{"compound": "the gas-phase ion-pair formation e⁻ + GaMe(OAc) → GaMe⁺ + OAc⁻ + e⁻", "method": "B2GP-PLYP-D3(BJ)//ωB97X-D3(BJ)", "remark": "not checked against measurements", "0 K thermochemical threshold energy [eV]": 7.72}
{"compound": "electron-impact dissociative attachment of MoClI gas forming MoCl and I⁻", "method": "B2GP-PLYP-D3(BJ)//ωB97X-D3(BJ)", "remark": "not checked against measurements", "0 K thermochemical threshold energy [eV]": -0.16}
{"compound": "the gas-phase dissociative ionization e⁻ + CuCp(NCMe) → Cu(NCMe) + Cp⁺ + 2 e⁻", "system": "NCMe: acetonitrile", "method": "ωB97M-V//ωB97X-D3(BJ)", "remark": "not checked against measurements", "0 K thermochemical threshold energy [eV]": 11.73}
{"compound": "electron-attachment-induced fragmentation of gaseous Sn(OAc) into OAc⁻ and a neutral tin atom", "method": "ωB97M-V//ωB97X-D3(BJ)", "remark": "not checked against measurements; an atom's spin-orbit lowering may be too small", "0 K thermochemical threshold energy [eV]": 0.87}
{"compound": "e + BH(OH) → H + B(OH)+ + 2e (dissociative ionization, gas phase)", "method": "ωB97M-V//ωB97X-D3(BJ)", "remark": "not checked against measurements", "0 K thermochemical threshold energy [eV]": 11.95}
{"compound": "the gas-phase dissociative electron attachment e⁻ + Mo(iPr)F5 → MoF5 + iPr⁻", "method": "ωB97M-V//ωB97X-D3(BJ)", "remark": "not checked against measurements", "0 K thermochemical threshold energy [eV]": 1.27}
{"compound": "gas-phase dissociative electron attachment e⁻ + InH3(PMe3) → InH2(PMe3)⁻ + H", "method": "r2SCAN-D4//ωB97X-D3(BJ)", "remark": "not checked against measurements", "0 K thermochemical threshold energy [eV]": 2.13}
{"compound": "the gas-phase dissociative ionization e⁻ + IrH(PF3)3 → IrH(PF3)2 + PF3⁺ + 2 e⁻", "method": "ωB97M-V//ωB97X-D3(BJ)", "remark": "not checked against measurements", "0 K thermochemical threshold energy [eV]": 13.55}
{"compound": "the gas-phase dissociative ionization e⁻ + RuHCl → RuCl + H⁺ + 2 e⁻", "method": "B2GP-PLYP-D3(BJ)//ωB97X-D3(BJ)", "remark": "not checked against measurements; a ground state's spin is unsure", "0 K thermochemical threshold energy [eV]": 15.87}
{"compound": "electron-impact fragmentation of GeH3Cl gas into the cation GeH2Cl⁺ and the atomic anion H⁻", "method": "PBE0-D3(BJ)//ωB97X-D3(BJ)", "remark": "not checked against measurements", "0 K thermochemical threshold energy [eV]": 10.81}
{"compound": "electron-impact fragmentation of GeFBr3 gas into the cation GeFBr2⁺ and the atomic anion Br⁻", "method": "ωB97M-V//ωB97X-D3(BJ)", "remark": "not checked against measurements", "0 K thermochemical threshold energy [eV]": 8.40}
{"compound": "gas-phase dissociative ionization e⁻ + FeCp2 → FeCp⁺ + Cp + 2 e⁻", "method": "r2SCAN-D4//ωB97X-D3(BJ)", "remark": "not checked against measurements", "0 K thermochemical threshold energy [eV]": 11.24}
{"compound": "gas-phase dissociative attachment (e + MgI(NH2) → NH2 + MgI⁻)", "method": "r2SCAN-D4//ωB97X-D3(BJ)", "remark": "not checked against measurements", "0 K thermochemical threshold energy [eV]": 1.73}
{"compound": "gas-phase ion-pair formation e⁻ + SbH2(tBu) → SbH2⁻ + tBu⁺ + e⁻", "method": "PBE0-D3(BJ)//ωB97X-D3(BJ)", "remark": "not checked against measurements", "0 K thermochemical threshold energy [eV]": 7.39}
{"compound": "gas-phase dissociative ionization e⁻ + MoO2EtCl → MoO2Cl + C2H5⁺ + 2 e⁻", "method": "CCSD(T)//ωB97X-D3(BJ)", "remark": "not checked against measurements; some of this molecule's thresholds have a large triples correction", "0 K thermochemical threshold energy [eV]": 10.97}
{"compound": "electron-impact dissociative attachment of VCl3(SH) gas forming VCl2(SH) and Cl⁻", "method": "CCSD(T)//ωB97X-D3(BJ)", "remark": "not checked against measurements; some of this molecule's thresholds have a large triples correction", "0 K thermochemical threshold energy [eV]": -0.14}